Computed values

Formula; Space group; Theory; Result
Nb7Ta2; No. 12; DFT-HSE06; cell volume per atom 17.9 A^3/atom
As3Ga8Sb5; No. 156; DFT (LDA); computed energy band gap 0.00 eV